* La6IrZn5 (space group Cmmm): r²SCAN V<sub>zz</sub>(Ir) -7.88 ×10²¹ V/m², asymmetry parameter η of the Ir EFG tensor 0.95, Ir quadrupolar coupling constant C<sub>Q</sub> (absolute value) 155 MHz, highest ν<sub>NQR</sub>(Ir) 88.6 MHz
* FePd5Au2 (space group I4/mmm): r²SCAN V<sub>zz</sub>(Au) 7.94 ×10²¹ V/m², asymmetry parameter η of the Au EFG tensor 0.27, Au quadrupolar coupling constant C<sub>Q</sub> (absolute value) 105 MHz, highest ν<sub>NQR</sub>(Au) 53.1 MHz
* trigonal PtTiMg (space group P-3m1, #164): r²SCAN V<sub>zz</sub>(Pt) 11.8 ×10²¹ V/m², asymmetry parameter η of the Pt EFG tensor 0.00
* tetragonal AgPt<sub>2</sub>Mo (space group P4/mmm, #123): r²SCAN V<sub>zz</sub>(Mo) 0.55 ×10²¹ V/m², Mo quadrupolar coupling constant C<sub>Q</sub> (absolute value) 0.294 MHz, highest ν<sub>NQR</sub>(Mo) 0.088 MHz, V<sub>zz</sub>(Pt) 5.53 ×10²¹ V/m², asymmetry parameter η of the Pt EFG tensor 0.00
* orthorhombic IrPuKO<sub>6</sub> (space group Imma, #74): r2SCAN+U V<sub>zz</sub>(Ir) -10.1 ×10²¹ V/m², asymmetry parameter η of the Ir EFG tensor 0.12
* Y3Pd2Au (space group P4/mmm): r²SCAN V<sub>zz</sub>(Au) 0.43 ×10²¹ V/m², asymmetry parameter η of the Au EFG tensor 0.00
* monoclinic C<sub>8</sub>H<sub>15</sub>Cl<sub>3</sub>HgN<sub>2</sub> (space group Cc, #9): r2SCAN+rVV10 V<sub>zz</sub>(Hg) 27.1 ×10²¹ V/m², asymmetry parameter η of the Hg EFG tensor 0.47, Hg quadrupolar coupling constant C<sub>Q</sub> (absolute value) 254 MHz, highest ν<sub>NQR</sub>(Hg) 131 MHz
* monoclinic Au<sub>2</sub>Ag<sub>3</sub>Sr<sub>2</sub> (space group C2/m, #12): r²SCAN V<sub>zz</sub>(Au) 22.6 ×10²¹ V/m², asymmetry parameter η of the Au EFG tensor 0.39
* monoclinic AuPd<sub>3</sub>Mg (space group C2/c, #15): r²SCAN V<sub>zz</sub>(Au) -8.99 ×10²¹ V/m², asymmetry parameter η of the Au EFG tensor 0.56
* monoclinic Au<sub>2</sub>Sr<sub>4</sub>Ba<sub>3</sub> (space group C2/m, #12): r²SCAN V<sub>zz</sub>(Au) 2.99 ×10²¹ V/m², asymmetry parameter η of the Au EFG tensor 0.59, Au quadrupolar coupling constant C<sub>Q</sub> (absolute value) 39.5 MHz, highest ν<sub>NQR</sub>(Au) 20.9 MHz
* orthorhombic Zn<sub>4</sub>Au<sub>2</sub>La (space group Cmmm, #65): r²SCAN V<sub>zz</sub>(Au) -14.4 ×10²¹ V/m², asymmetry parameter η of the Au EFG tensor 0.14
* tetragonal AuSc<sub>3</sub>C (space group I4/mcm, #140): r²SCAN V<sub>zz</sub>(Au) -5.37 ×10²¹ V/m², asymmetry parameter η of the Au EFG tensor 0.00, Au quadrupolar coupling constant C<sub>Q</sub> (absolute value) 71.0 MHz, highest ν<sub>NQR</sub>(Au) 35.5 MHz
* orthorhombic AuBiO<sub>3</sub> (space group Pnma, #62): r2SCAN+rVV10 V<sub>zz</sub>(Bi) -9.37 ×10²¹ V/m², asymmetry parameter η of the Bi EFG tensor 0.97, V<sub>zz</sub>(Au) -18.1 ×10²¹ V/m², asymmetry parameter η of the Au EFG tensor 0.61
* hexagonal In<sub>3</sub>Au<sub>2</sub>Ti<sub>3</sub> (space group P-62m, #189): r²SCAN V<sub>zz</sub>(Au) -0.98 ×10²¹ V/m², asymmetry parameter η of the Au EFG tensor 0.90
* rhombohedral La<sub>2</sub>CaN (space group R-3m, #166): r2SCAN+rVV10 V<sub>zz</sub>(Ca) -1.40 ×10²¹ V/m², asymmetry parameter η of the Ca EFG tensor 0.00, Ca quadrupolar coupling constant C<sub>Q</sub> (absolute value) 1.38 MHz, highest ν<sub>NQR</sub>(Ca) 0.296 MHz, V<sub>zz</sub>(La) 0.04 ×10²¹ V/m², V<sub>zz</sub>(N) -0.11 ×10²¹ V/m²
* tetragonal Zn<sub>2</sub>Au<sub>4</sub>Y (space group I4/mmm, #139): r²SCAN V<sub>zz</sub>(Au) -11.5 ×10²¹ V/m², asymmetry parameter η of the Au EFG tensor 0.99, Au quadrupolar coupling constant C<sub>Q</sub> (absolute value) 152 MHz, highest ν<sub>NQR</sub>(Au) 87.8 MHz